Simulation summary

With DFT-r2SCAN, we obtain for Ni₄Cu₃Co (space group P4/mmm, #123) a DOS within ~0.2 eV of E_F of 0.864 states/eV per atom, a spin polarization ratio near the Fermi energy of -54.96 % and a maximum local spin moment of 2.003 μ_B.
Calculations on NiMoTiSi₃ (space group Amm2, #38) with DFT-PBEsol yield a heat of formation of -0.45 eV/atom.
With mBEEF, we obtain for Sr5BiPO2 (space group Cm) a heat of formation of -1.88 eV/atom.
With MACE-MPA-0 (machine-learned potential), we obtain for V₄HfC₄P (space group I4/mmm, #139) a heat of formation of -0.21 eV/atom.
Calculations on InSe (space group C2/m) (+1% uniaxial strain along [100]) with HISS yield a calculated direct band gap of 2.306 eV. Experimentally, unstrained InSe (layered) has a smallest direct gap of 1.42 eV (optical).
With PET-OMAD-S (machine-learned potential), we obtain for Pt5Zn3 (space group Pbam) a lowest ω_opt(Γ) (< 0 if imaginary) of 44.17 cm-1.
With PBEsol+D3(BJ), we obtain for P₂Se₃ (space group P3̄m1, #164) a heat of formation of -0.03 eV/atom.
Calculations on RuTlRbF₆ (space group F4̄3m, #216) with SevenNet-l3i5 (machine-learned potential) yield a heat of formation of -2.12 eV/atom.
With rev-vdW-DF2, we obtain for Ga₂InTeSe₂ (space group P3m1, #156) (ε_biax = +2% in the (0001) plane, all other strains zero) an energy difference ΔE with respect to the unstrained lattice of 5.854 meV per atom and a mean in-plane normal stress in the tension-positive convention of 1.663 GPa.
Calculations on Ga₂Ir₄Sr₄SiGe (space group I4mm, #107) with SCAN yield a calculated energy gap of 0.00 eV.
Calculations on Cu₅AgNi₂ (space group C2/m, #12) (uniaxial [001] strain of +3%, laterally clamped) with PET-OMat-S (machine-learned potential) yield an energy difference ΔE with respect to the unstrained lattice of 7.529 meV per atom and a uniaxial stress σ (positive in tension) of 6.295 GPa.
Calculations on Co₇Mo (space group P6̄m2, #187) with PBEsol+SOC yield a DOS within ~0.2 eV of E_F of 0.917 states/eV per atom, a maximum local spin moment of 1.552 μ_B and a largest orbital moment magnitude on any atom of 0.069 μ_B.
With DFT-r2SCAN, we obtain for BiTi₂As (space group R3̄m, #166) a volume of 20.2 Å^3/atom.
Calculations on Cu₃Ag₂Co₂ (space group R3m, #160) with PET-OMat-S (machine-learned potential) yield a B_0 of 132 GPa.
Calculations on BiSb₃S₂Se₂Te₂ (space group Pm, #6) (under uniaxial strain of -1.2% in the [100] direction) with HSE06+D3 yield a calculated direct band gap of 0.713 eV, an energy difference ΔE with respect to the unstrained lattice of 0.823 meV per atom and a uniaxial stress σ (positive in tension) of -0.752 GPa.
Calculations on Hg₂Cd₃Se₄Te (space group R3m, #160) with DFT-r2SCAN yield a B_0 of 48 GPa.
With mBEEF, we obtain for Pb₂MgSbBi (space group Cmc2₁, #36) (remark: doubtful: it includes the strain energy of another functional's geometry) a heat of formation of -0.09 eV/atom.
Calculations on HfTiNi4Si4 (space group Cmmm) with DFT-r2SCAN yield a calculated density of 7.291 g/cm^3, an average nearest-neighbor distance of 2.360 angstrom, an a of 5.179 angstrom, a b-axis lattice constant of 9.737 angstrom, a unit-cell edge length c of 5.179 angstrom and a ⟨d_NN⟩ (Ti site, 16-fold coordination) of 2.938 angstrom.
Calculations on VLiCs₂I₆ (space group P3̄m1, #164) with DFT-r2SCAN yield a net magnetic moment μ of 0.20 μ_B/atom.
Calculations on CuPtCo₄ (space group Pmm2, #25) with EAM (force field) yield a B_0 of 177 GPa.
Calculations on FeMn₂Sr₃O₉ (space group P3m1, #156) with MACE-MPA-0 (machine-learned potential) yield a volume of 11.9 Å^3/atom.
With EAM (force field), we obtain for Pt₃Co₃MoTi (space group P4̄m2, #115) (-0.75% isotropic strain within the (001) plane) a volume of 13.8 Å^3/atom.
Calculations on TiWO₄ (space group I4₁md, #109) with PET-MAD-S 1.6 (machine-learned potential) (remark: without LO-TO splitting) yield an ω_max(Γ) of 767 cm-1.
Calculations on Ge3Te4 (space group R-3m) (at 4 GPa) with vdW-DF yield a DOS within ~0.2 eV of E_F of 0.485 states/eV per atom.